DD-r2SCAN + one-dimensional multiphonon theory with HSE06 coupling run on zinc-blende GaAs (space group F-43m), platinum replacing gallium (Pt_{Ga}), net spin 2 μB at charge +1 and 3 μB at charge 0 (remark: the spin is unsure; from an extrapolated curve; such values missed their lab check badly, and real capture can be far faster) finished: σ_p (direct multiphonon, 300 K, q = 0) = 3.9e-15 cm²
r2SCAN + one-dimensional multiphonon theory with HSE06 coupling run on monoclinic HfO2 (space group P21/c), iridium replacing hafnium (Ir_{Hf}), net spin 1 μB at charge -2 and 0 μB at charge -3 (remark: one charge is never the lowest (negative U); such values missed their lab check badly, and real capture can be far faster) finished: σ_n (direct multiphonon, 300 K, q = -2) = 2.1e-19 cm²
HISS + one-dimensional multiphonon theory with HSE06 coupling run on beta-Si3N4, antimony replacing silicon (Sb_{Si}), net spin 1 μB at charge 0 and 0 μB at charge -1, in a metastable form at charge -1 (remark: one charge is never the lowest (negative U); depends on where the coupling is taken; such values missed their lab check badly, and real capture can be far faster) finished: σ_n (direct multiphonon, 300 K, q = 0) = 2.3e-16 cm²
HSE06 + one-dimensional multiphonon theory run on β-Ga2O3, interstitial nitrogen atom (N_{i}), net spin 1 μB at charge 0 and 0 μB at charge -1, in a metastable form at charge -1 (remark: such values missed their lab check badly, and real capture can be far faster) finished: σ_n (direct multiphonon, 300 K, q = 0) = 1.4e-18 cm², σ_n (direct multiphonon, 150 K, q = 0) = 6.4e-20 cm², σ_n (direct multiphonon, 450 K, q = 0) = 5.6e-18 cm², electron trapping coefficient at 300 K via direct multiphonon emission, trap charge state 0 prior to capture = 3.1e-11 cm³/s, E_σ for electron capture near 300 K, initial charge state q = 0 = 0.10 eV
r2SCAN + one-dimensional multiphonon theory with HSE06 coupling run on monoclinic InGaZnO4 (space group P2/m), oxygen–gallium divacancy (Va_{O}–Va_{Ga}), with its cations ordered, on the O site with 2 Ga + 2 Zn neighbours at a mean 2.03 Å, net spin 1 μB at charge +2 and 2 μB at charge +1, in a metastable form at charge +1 (remark: one charge is never the lowest (negative U); a lower electronic state was found; one charge would lose its carrier to a band; from an extrapolated curve; other routes probably dominate; such values missed their lab check badly, and real capture can be far faster) finished: σ_n (direct multiphonon, 300 K, q = +2) = 1.5e-17 cm²
DD-r2SCAN + one-dimensional multiphonon theory with HSE06 coupling run on 4H-SiC, mercury replacing silicon (Hg_{Si}), on the hexagonal site of Si, net spin 3 μB at charge +1 and 2 μB at charge 0 (remark: other routes probably dominate; such values missed their lab check badly, and real capture can be far faster) finished: σ_p (direct multiphonon, 300 K, q = 0) = 4.1e-19 cm²
HISS + one-dimensional multiphonon theory with HSE06 coupling run on α-quartz SiO2, arsenic replacing oxygen (As_{O}), net spin 1 μB at charge 0 and 0 μB at charge -1 (remark: a lower state was found; depends on where the coupling is taken; such values missed their lab check badly, and real capture can be far faster) finished: σ_n (direct multiphonon, 300 K, q = 0) = 8.4e-23 cm²
DD-r2SCAN + one-dimensional multiphonon theory with HSE06 coupling run on wurtzite GaN, rhenium replacing gallium (Re_{Ga}), net spin 2 μB at charge +2 and 1 μB at charge +1 (remark: from an extrapolated curve; other routes probably dominate; depends on where the coupling is taken; such values missed their lab check badly, and real capture can be far faster) finished: σ_n (direct multiphonon, 300 K, q = +2) = 4.8e-18 cm²
r2SCAN + one-dimensional multiphonon theory with HSE06 coupling run on diamond cubic Si (space group Fd-3m), interstitial carbon atom next to arsenic on a lattice site (C_{i}–As_{Si}), net spin 0 μB at charge +1 and 1 μB at charge 0, in a metastable form at charge 0 (remark: from an extrapolated curve; such values missed their lab check badly, and real capture can be far faster) finished: σ_p (direct multiphonon, 300 K, q = 0) = 4.9e-18 cm²
HISS + one-dimensional multiphonon theory with HSE06 coupling run on monoclinic ZrO2, chromium replacing zirconium (Cr_{Zr}), net spin 3 μB at charge -1 and 4 μB at charge -2 (remark: one vibration describes it poorly; such values missed their lab check badly, and real capture can be far faster) finished: σ_n (direct multiphonon, 300 K, q = -1) = 2.2e-17 cm²